First-principles data

| Crystal | Symmetry | System | Functional | Remark | Specific surface energy [J/m²] | experiment |
|---|---|---|---|---|---|---|
| indium gallium aluminum arsenide InGa<sub>2</sub>Al<sub>3</sub>As<sub>6</sub> | Cm | (010) facet, 6.1 Å film | PBEsol | - | 0.8 | - |
| Si<sub>5</sub>C<sub>3</sub>Ge<sub>2</sub>(100) | C2 | 15.3 Å film | PET-OMAD-S (machine-learned potential) | - | 1.8 | - |
| LiCu3 | I4/mmm | (100) surface, 7.3 Å film | PBE | - | 1.1 | - |
| AlB2-type CrB<sub>2</sub>(11-20) | P6/mmm | 5.9 Å film | CHGNet 0.3.0 (machine-learned potential) | - | 1.3 | - |
| palladium nickel germanide PdNiGe<sub>2</sub> | Pmn2<sub>1</sub> | (100) facet, 14.3 Å film | optB88-vdW | doubtful: it includes the strain energy of another functional's geometry | 1.4 | - |
| tetragonal SrTiO<sub>3</sub>(100) | - | 11.1 Å film | MACE-MPA-0 (machine-learned potential) | - | 0.9 | - |
| Ag(0001) | R-3m | 21.8 Å film | PET-OMat-S (machine-learned potential) | - | 0.7 | Ag (Fm-3m): mean surface energy 1.12 J/m² (polycrystal) |
| ordered Ga<sub>0.5</sub>Al<sub>0.5</sub>P(11-20) | R3m | 7.8 Å film | LAK | doubtful: it includes the strain energy of another functional's geometry | 1.0 | - |
| Nb | Im-3m | (001) surface, 6.6 Å film | PBE | - | 2.6 | Nb (Im-3m): mean surface energy 2.1 J/m² (high temperature, printed temperature unit doubtful) |
| L12 Ni3Pt | Pm-3m | (111) surface, 4.2 Å film | PET-OMat-S (machine-learned potential) | - | 1.8 | - |
| HfZrO4 | P21/c | (001) surface, 8.0 Å film | PBEsol | - | 1.5 | - |
| zirconium cobalt hydride ZrCoH<sub>3</sub> | Cmcm | (100) facet, 7.1 Å film | PBE | - | 1.7 | - |